Crystal, Space group, Case, Functional, Remark, Result, expt.
triclinic InGa2Al3P6, #1, -, DFT-PBE, -, m_e* 0.35 m₀, -
Pt5AgCu3Al3, P2/m, -, DFT-PBEsol, -, lattice parameter a 5.573 Å; unit-cell edge length b 3.563 Å; lattice parameter c 8.745 Å; lattice angle β of the conventional cell 107.4 °, -
tetragonal ordered Hg0.5Zn0.5Te, #115, -, DFT (r2SCAN), -, cell volume per atom 31.9 A^3/atom, -
bcc Fe, Im-3m, "(111) surface, 4.9 Å film", DFT-PBE, -, specific surface energy 2.75 J/m^2, "Fe (δ, Im-3m): mean surface energy 2.08 J/m² (polycrystal)"
AlF3, Pm-3m, -, DFT (r2SCAN), -, lattice parameter a 3.592 Å, -
(11-20) wurtzite mercury(II) sulfide surface, -, slab thickness = 8.3 Å, DFT-PBE, doubtful: it includes the strain energy of another functional's geometry, specific surface energy 0.14 J/m^2, -
zinc-blende SiGe, F-43m, "(110) surface, 21.8 Å film, hydrogen-capped", PET-OMAD-S (machine-learned potential), -, excess energy per unit surface area vs. the bulk and free H2 molecules 0.233 J/m^2, -
(010) orthorhombic ordered Sn0.5Si0.5O2 surface, #65, slab thickness = 9.6 Å, DFT (LDA), -, specific surface energy 1.57 J/m^2, -